When the reaction O-V(NMe2)3* → O-V(NMe2)(NMeCH2)* + HNMe2 (hydrogen transfer between ligands; following O-H* + V(NMe2)4 → O-V(NMe2)3* + HNMe2; the grafted V is bonded to one O of the surface) on α-cristobalite SiO2(101) with 4.9 single Si-OH groups per nm² (1.63 nm² cell) is calculated with transition-state theory on r2SCAN+rVV10 (remark: not checked against measurements; the reference surface isn't in its lowest form), the log10[k(100 °C)/s⁻¹], starting from the first state of the path is -8.2, the log10[k(200 °C)/s⁻¹], starting from the first state of the path is -3.8, the log10[k(300 °C)/s⁻¹], starting from the first state of the path is -0.9 and the log10[k(400 °C)/s⁻¹], starting from the first state of the path is 1.1.